With r2SCAN meta-GGA, we obtain for tetragonal HfMn4P2 (P42/mnm) a states at the Fermi level per eV per atom of its element (Hf 5d) of 0.46, a states at the Fermi level per eV per atom of its element (Mn 3d) of 1.01 and a states at the Fermi level per eV per atom of its element (P 3p) of 0.098.
With r2SCAN meta-GGA, we obtain for hexagonal Ta2RhAl3 (P63/mmc) a states at the Fermi level per eV per atom of its element (Ta 5d) of 0.98, a states at the Fermi level per eV per atom of its element (Rh 4d) of 0.70 and a states at the Fermi level per eV per atom of its element (Al 3p) of 0.16.
With r2SCAN meta-GGA, we obtain for tetragonal ordered Hf0.5Zr2.5In2 (P4/mmm) a states at the Fermi level per eV per atom of its element (Hf 5d) of 0.51, a states at the Fermi level per eV per atom of its element (Zr 4d) of 0.97, a states at the Fermi level per eV per atom of its element (In 5s) of 0.023 and a states at the Fermi level per eV per atom of its element (In 5p) of 0.24.
With r2SCAN meta-GGA, we obtain for tetragonal YCu4In8 (I4/mmm) a states at the Fermi level per eV per atom of its element (Y 4d) of 0.66, a states at the Fermi level per eV per atom of its element (Cu 3d) of 0.090, a states at the Fermi level per eV per atom of its element (In 5s) of 0.13 and a states at the Fermi level per eV per atom of its element (In 5p) of 0.22.
With r2SCAN+rVV10, we obtain for MnNbTe5 (P21/m) a states at the Fermi level per eV per atom of its element (Mn 3d) of 0.21, a states at the Fermi level per eV per atom of its element (Nb 4d) of 0.58, a states at the Fermi level per eV per atom of its element (Te 5s) of 0.010 and a states at the Fermi level per eV per atom of its element (Te 5p) of 0.25.
Calculations on monoclinic Eu2Ni2Al3 (C2/m) with r2SCAN meta-GGA yield a states at the Fermi level per eV per atom of its element (Eu 5d) of 0.59, a states at the Fermi level per eV per atom of its element (Eu 4f) of 0.66, a states at the Fermi level per eV per atom of its element (Ni 3d) of 0.49 and a states at the Fermi level per eV per atom of its element (Al 3p) of 0.42.
Calculations on rhombohedral Fr3Mn2O8 (R-3m) with r2SCAN+U yield a states at the Fermi level per eV per atom of its element (Mn 3d) of 1.34 and a states at the Fermi level per eV per atom of its element (O 2p) of 0.49.
Calculations on orthorhombic chromous phosphide (Pnma) with r2SCAN meta-GGA yield a states at the Fermi level per eV per atom of its element (Cr 3d) of 0.37 and a states at the Fermi level per eV per atom of its element (P 3p) of 0.12.